Simulation summary

compound, space group, method, result
orthorhombic ScOBr, "Pmmn, No. 59", r2SCAN+rVV10, energy of exfoliation 13.8 meV Å⁻²; per-atom exfoliation energy 32 meV/atom; monolayer ionization energy 7.61 eV; electron affinity of the monolayer 3.86 eV
monoclinic Zn₃In₂Cl₈, "C2/m, No. 12", r2SCAN+rVV10, energy of exfoliation 14.2 meV Å⁻²; per-atom exfoliation energy 57 meV/atom; exfoliation energy of the unrelaxed monolayer 19.5 meV Å⁻²; monolayer ionization energy 6.27 eV
Sr8IrAu2, C2/m, r2SCAN+rVV10, energy of exfoliation 43.0 meV Å⁻²; per-atom exfoliation energy 244 meV/atom; monolayer density of states at the Fermi level 0.64 per eV per atom; work function of the layer 2.67 eV; monolayer thickness between outermost atomic centers 5.16 Å
orthorhombic AgMnTe₂, "Ibam, No. 72", r2SCAN+rVV10, energy of exfoliation 24.0 meV Å⁻²; per-atom exfoliation energy 110 meV/atom; monolayer density of states at the Fermi level 0.30 per eV per atom; work function of the layer 5.35 eV
monoclinic Al₄(P₂S₆)₃, "C2, No. 5", r2SCAN+rVV10, energy of exfoliation 16.3 meV Å⁻²; per-atom exfoliation energy 52 meV/atom; monolayer ionization energy 6.49 eV; electron affinity of the monolayer 3.82 eV; monolayer thickness between outermost atomic centers 3.26 Å
triclinic CaHg₂Cl₆, "P1̄, No. 2", r2SCAN+rVV10, energy of exfoliation 24.2 meV Å⁻²; per-atom exfoliation energy 70 meV/atom; monolayer ionization energy 7.97 eV; electron affinity of the monolayer 4.37 eV
BaSr2Ir, Cmcm, r2SCAN+rVV10, energy of exfoliation 42.8 meV Å⁻²; per-atom exfoliation energy 228 meV/atom; monolayer density of states at the Fermi level 0.38 per eV per atom; work function of the layer 2.76 eV; monolayer thickness between outermost atomic centers 4.68 Å
monoclinic ZrTe₂S, "P2₁/m, No. 11", r2SCAN+rVV10, energy of exfoliation 21.7 meV Å⁻²; per-atom exfoliation energy 61 meV/atom; monolayer density of states at the Fermi level 0.18 per eV per atom; monolayer band overlap 0.42 eV; work function of the layer 4.82 eV
trigonal TiCl₂, "P3̄m1, No. 164", r2SCAN+U+rVV10, energy of exfoliation 12.6 meV Å⁻²; per-atom exfoliation energy 50 meV/atom; monolayer ionization energy 5.26 eV; electron affinity of the monolayer 3.13 eV
orthorhombic ZrNiBi, "Cmcm, No. 63", r2SCAN+rVV10, energy of exfoliation 29.9 meV Å⁻²; per-atom exfoliation energy 66 meV/atom; monolayer density of states at the Fermi level 0.53 per eV per atom; work function of the layer 4.28 eV; monolayer thickness between outermost atomic centers 6.78 Å
NbRhS4, Pmn21, r2SCAN+rVV10, energy of exfoliation 21.9 meV Å⁻²; per-atom exfoliation energy 72 meV/atom; monolayer ionization energy 6.17 eV; electron affinity of the monolayer 5.66 eV; monolayer thickness between outermost atomic centers 3.21 Å
AlVTe2O8, P21/c, r2SCAN+rVV10, energy of exfoliation 35.1 meV Å⁻²; per-atom exfoliation energy 62 meV/atom; monolayer ionization energy 7.57 eV; electron affinity of the monolayer 4.18 eV